First-principles data

Compound & Symmetry & Case & Functional & Result & expt. \\
\hline
ScGeTaO6 (100) & P42nm & 9.3 Å film & HSEsol & electron affinity 4.7 eV & - \\
Ag-Ir-Cu compound AgIr2Cu21 & P2/m & - & DFT (PBEsol) & density of states N(E) averaged over approximately EF ± 0.4 eV 0.455 states/eV per atom; energy of mixing ΔE_mix (reference states: AgCu7 and IrCu7, both in space group Pmmm) 8.650 meV per atom & - \\
CaIn3 & P63/mmc & - & HSE12s & density of states N(E) averaged over approximately EF ± 0.4 eV 0.457 states/eV per atom & - \\
rutile SnO2 & P42/mnm & As substitutional on O (As_O), 12.5% As & r2SCAN meta-GGA & calculated largest energy gap near the Fermi level 0.453 eV; calculated E_gap (HOMO-LUMO) 0.000 eV & SnO2 (P42/mnm): band gap = 3.6 eV (n-type) \\